Calculated properties

Calculations on a nearest-neighbor N_O–Ti_Hf pair in monoclinic hafnium oxide (P21/c, no. 14) (charge 0, spin 1/2, on the O site with 3 Hf at a mean 2.08 Å, about C1 symmetry, nucleus: O with 3 Hf at 2.02 to 2.16 Å, 2.81 Å from the atom with the most spin) with r2SCAN on HSE06 geometries (remark: this charge is never the stable one) yield a ¹⁷O nuclear quadrupole coupling e²Qq/h of 0.79 MHz and a ∫(ρ↑ − ρ↓) dV over the atom's Voronoi cell of 0.031 electrons.